Simulation summary

* LaNiO$_4$Sr (space group Cmcm): r2SCAN meta-GGA atomic volume 13 Å³ per atom
* Br$_7$Ca$_2$Rb$_3$ (space group I4/mmm): r2SCAN+rVV10 atomic volume 37 Å³ per atom